Calculated properties

At the HSE06 level, vacant O site near the boundary between non-crystalline SiO$_{2}$ and non-crystalline InGaZnO$_{4}$ (3.1 Å into the amorphous InGaZnO4 from interface 2, at a site bonded to 1 Ga + 1 In + 1 Zn) (remark: one site in one model) shows a net spin moment (charge state +1) of 1 μB, a shortest distance across the vacancy, Zn-In (charge state +1) of 2.92 Å and a largest Hirshfeld spin of one atom, on In (charge state +1) of 0.36 μB. According to HSE06, the Y adatom defect in free-standing monolayer MoSe$_{2}$ (2H phase) (remark: the same atoms are lower as another defect; the spin is unsure; may be a broken-symmetry spin state; such sites, shapes and spins missed their lab check) has a net spin moment (charge -1) of 2 μB. According to HSE06, interstitial H near the interface of amorphous Al2O3 on amorphous SiO2 (3.6 Å into the amorphous SiO2 from interface 2, bonded to 1 O at charge +1, bonded to 1 Si at charge -1) (remark: one site in one model) has a net spin moment (charge state 0) of 1 μB, an intrinsic atomic orbital (IAO) charge of the H atom (charge state 0) of 0.01 e and a largest Hirshfeld spin of one atom, on H (charge state 0) of 0.89 μB. According to HSE06, Cl on Se's site beside Cl on Se's site in the same plane in free-standing monolayer 2H-WSe2 (remark: such sites, shapes and spins missed their lab check) has a net spin moment (charge +2) of 0.0 μB, a net spin moment (charge +1) of 1 μB, a net spin moment (charge 0) of 2 μB and a net spin moment (charge -1) of 1 μB. At the HSE06 level, O on S's site beside a vacancy of S in the same plane in free-standing monolayer 2H-MoS2 (remark: such sites, shapes and spins missed their lab check) shows a net spin moment (charge +1) of 1 μB, a distance from the O atom to its nearest neighbour, Mo (charge +1) of 2.00 Å, a Bader charge of the O atom (charge +1) of -1.08 e, a net spin moment (charge 0) of 0.0 μB, a distance from the O atom to its nearest neighbour, Mo (charge 0) of 2.02 Å and a Bader charge of the O atom (charge 0) of -1.08 e. According to HSE06, a Si dangling bond back-bonded to three O atoms near the interface of SiO$_{2}$ on the polar (0001) and (000-1) faces of 4H-SiC (4.6 Å into the amorphous SiO2 from interface 1, the Si face, (0001), of 4H-SiC against SiO2) (remark: one site in one model) has a net spin moment (charge state -1) of 0.00 μB, a length of the Si atom's shortest bond, to O (charge state -1) of 1.708 Å and an intrinsic atomic orbital (IAO) charge of the Si atom (charge state -1) of 0.80 e. According to rev-vdW-DF2 on r2SCAN+rVV10 geometries, one Si atom on free-standing pristine monolayer h-BN (where it lands) has a net spin moment of 2 μB. According to HSE06, a Si dangling bond (backed by two O and one Si) with B in place of the Si near the interface of SiO2 on Si0.75Ge0.25(110) strained to Si (1.4 Å into the amorphous SiO2 from interface 1) (remark: one site in one model) has a net spin moment (charge state 0) of 0.00 μB, a length of the B atom's shortest bond, to O (charge state 0) of 1.356 Å and an intrinsic atomic orbital (IAO) charge of the B atom (charge state 0) of 0.42 e. According to HSE06, Rh_Mo point defect in suspended monolayer 2H-MoTe$_{2}$ (remark: the spin is unsure; may be a broken-symmetry spin state; such sites, shapes and spins missed their lab check) has a net spin moment (charge +1) of 0.0 μB, a net spin moment (charge 0) of 1 μB and a net spin moment (charge -1) of 0.0 μB. At the HSE06 level, a Ge dangling bond with two Ge back bonds and one O back bond near the Ge(001)/Al$_{2}$O$_{3}$ interface after H addition (0.2 Å into the Ge from interface 2, the lower (001) face of Ge against Al2O3) (remark: one site in one model) shows a net spin moment (charge state 0) of 0.00 μB. At the HSE06 level, a threefold-coordinated C atom with one dangling bond and three Si neighbours, near the interface between Al$_{2}$O$_{3}$ and 4H-SiC(0001) (1.0 Å into the 4H-SiC from interface 2, the C face, (000-1), of 4H-SiC against Al2O3) (remark: one site in one model) shows a net spin moment (charge state -1) of 0.00 μB, a length of the C atom's shortest bond, to Si (charge state -1) of 1.801 Å and an intrinsic atomic orbital (IAO) charge of the C atom (charge state -1) of -1.16 e. At the HSE06 level, vanadium on W's site in free-standing monolayer WSSe (Janus 2H) (remark: such sites, shapes and spins missed their lab check) shows a net spin moment (charge +1) of 2 μB, a distance from the V atom to its nearest neighbour, S (charge +1) of 2.36 Å, a Bader charge of the V atom (charge +1) of 1.38 e, a net spin moment (charge 0) of 1 μB, a distance from the V atom to its nearest neighbour, S (charge 0) of 2.34 Å and a Bader charge of the V atom (charge 0) of 1.38 e. At the HSE06 level, interstitial hydrogen near the interface of a HfO$_{2}$/SiO$_{2}$ stack on Si$_{0.5}$Ge$_{0.5}$(001) strained to the Si lattice (6.7 Å into the Si0.5Ge0.5 from interface 1, the upper (001) face of Si0.5Ge0.5 against SiO2, bonded to 1 Ge + 1 Si at charge +1, bonded to 1 Si at charge -1) (remark: one site in one model) shows a net spin moment (charge state 0) of 1 μB, a length of the H atom's shortest bond, to Si (charge state 0) of 1.6 Å, an intrinsic atomic orbital (IAO) charge of the H atom (charge state 0) of -0.11 e and a largest Hirshfeld spin of one atom, on Si (charge state 0) of 0.25 μB. According to HSE06, a Si dangling bond (backed by three Si) near the interface of Al2O3 on Si(001) (0.9 Å into the Si from interface 1, the upper (001) face of Si against Al2O3) (remark: one site in one model) has a net spin moment (charge state 0) of 1 μB, a length of the Si atom's shortest bond, to Si (charge state 0) of 2.3 Å, an intrinsic atomic orbital (IAO) charge of the Si atom (charge state 0) of -0.02 e and a largest Hirshfeld spin of one atom, on Si (charge state 0) of 0.46 μB. At the HSE06 level, a Si vacancy with added 2 H near the interface of SiO2 on Si(001) (model 3) (3.4 Å into the Si from interface 1) (remark: one site in one model) shows a net spin moment (charge state -1) of 1 μB and a largest Hirshfeld spin of one atom, on Si (charge state -1) of 0.26 μB. At the HSE06 level, Mg_Zn-H complex near the a-Al$_{2}$O$_{3}$/a-InGaZn$_{4}$O$_{7}$ interface (2.4 Å into the amorphous InGaZn4O7 from interface 1) (remark: one site in one model) shows a net spin moment (charge state +1) of 0.00 μB. At the HSE06 level, the Sb adatom defect in free-standing monolayer WS$_{2}$ (2H phase) (remark: such sites, shapes and spins missed their lab check) shows a net spin moment (charge +1) of 2 μB, a distance from the Sb atom to its nearest neighbour, S (charge +1) of 2.49 Å, a height of the Sb atom above the sheet's outer atomic plane (charge +1) of 2.44 Å, a Bader charge of the Sb atom (charge +1) of 0.65 e, a net spin moment (charge 0) of 3 μB and a distance from the Sb atom to its nearest neighbour, S (charge 0) of 4.11 Å. According to HSE06, vacant O site near the boundary between non-crystalline Al$_{2}$O$_{3}$ and non-crystalline In$_{3}$GaZn$_{2}$O$_{8}$ (2.8 Å into the amorphous In3GaZn2O8 from interface 2, at a site bonded to 1 Ga + 1 In + 1 Zn) (remark: one site in one model) has a net spin moment (charge state +2) of 0.00 μB and a shortest distance across the vacancy, Zn-In (charge state +2) of 3.32 Å. At the HSE06 level, an N dangling bond (backed by two Si) near the interface of SiO2 on Si3N4 (model 2) (1.2 Å into the amorphous Si3N4 from interface 2) (remark: one site in one model) shows a net spin moment (charge state -1) of 0.00 μB, a length of the N atom's shortest bond, to Si (charge state -1) of 1.661 Å and an intrinsic atomic orbital (IAO) charge of the N atom (charge state -1) of -1.16 e. According to HSE06, a dangling bond on twofold Si-coordinated N with H added near the Si$_{3}$N$_{4}$/Si(001) interface (0.6 Å into the amorphous Si3N4 from interface 2) (remark: one site in one model) has a net spin moment (charge state 0) of 0.00 μB. At the HSE06 level, V_O with 2 N substituting for 2 adjacent O, near the amorphous Al$_{2}$O$_{3}$/amorphous InGaZnO$_{4}$ interface (0.4 Å into the amorphous Al2O3 from interface 2) (remark: one site in one model; the defect moves or rebonds away from this site) shows a net spin moment (charge state 0) of 0.00 μB. According to HSE06, Sb on Sn's site beside a vacancy of S in free-standing monolayer 1T-SnS2 (remark: such sites, shapes and spins missed their lab check) has a net spin moment (charge +2) of 1 μB, a distance from the Sb atom to its nearest neighbour, S (charge +2) of 2.41 Å, a Bader charge of the Sb atom (charge +2) of 1.44 e, a net spin moment (charge +1) of 0.0 μB, a distance from the Sb atom to its nearest neighbour, S (charge +1) of 2.48 Å and a Bader charge of the Sb atom (charge +1) of 1.28 e. According to HSE06, an O vacancy near the interface of monoclinic HfO$_{2}$(001) on amorphous SiO$_{2}$ (2.0 Å into the amorphous SiO2 from interface 1, at a site bonded to 2 Si) (remark: one site in one model) has a net spin moment (charge state +1) of 1 μB, a shortest distance across the vacancy, Si-Si (charge state +1) of 3.67 Å and a largest Hirshfeld spin of one atom, on Si (charge state +1) of 0.66 μB. At the HSE06 level, an N dangling bond (backed by three Ga) near the interface of SiO$_{2}$ on GaN(1$\bar{1}$00) (1.0 Å into the GaN from interface 1) (remark: one site in one model) shows a net spin moment (charge state -1) of 0.00 μB, a length of the N atom's shortest bond, to Ga (charge state -1) of 1.846 Å and an intrinsic atomic orbital (IAO) charge of the N atom (charge state -1) of -0.92 e. At the HSE06 level, near-interface V_O in a Hf$_{0.5}$Zr$_{0.5}$O$_{2}$/SiO$_{2}$/Si(001) heterostructure (0.1 Å into the amorphous Hf0.5Zr0.5O2 from interface 3, the second interface of SiO2 with Hf0.5Zr0.5O2, at a site bonded to 1 Si + 1 Zr) (remark: one site in one model) shows a net spin moment (charge state +2) of 0.00 μB and a shortest distance across the vacancy, Si-Zr (charge state +2) of 5.03 Å. According to HSE06, Hf_In-H complex near the a-HfO$_{2}$/a-In$_{2}$O$_{3}$ interface (3.0 Å into the amorphous In2O3 from interface 1) (remark: one site in one model) has a net spin moment (charge state +3) of 1 μB and a largest Hirshfeld spin of one atom, on O (charge state +3) of 0.56 μB. At the HSE06 level, an adatom of Se on free-standing monolayer GeSe (puckered) (remark: such sites, shapes and spins missed their lab check) shows a net spin moment (charge +2) of 0.0 μB, a net spin moment (charge +1) of 1 μB, a net spin moment (charge 0) of 0.0 μB, a net spin moment (charge -1) of 1 μB and a net spin moment (charge -2) of 0.0 μB. At the r²SCAN level, an interstitial Cu atom in Si-rich hydrogenated amorphous silicon nitride (a-SiN:H) containing 13 at.% H (charge 0, mean over cells) (remark: the glass is a bond-switching model; the guest binds to a flaw of the glass in some cells) shows a net spin moment (at the start of migration) of 1 μB, a distance from Cu to its nearest atom (at the start of migration) of 2.08 Å and a strain energy of the glass (at the start of migration) of 2.40 eV. At the HSE06 level, an O vacancy with added 2 H near the interface of orthorhombic Hf0.5Zr0.5O2(100) on amorphous SiO2 (0.3 Å into the orthorhombic Hf0.5Zr0.5O2 from interface 1) (remark: one site in one model) shows a net spin moment (charge state +1) of 1 μB and a largest Hirshfeld spin of one atom, on Zr (charge state +1) of 0.70 μB.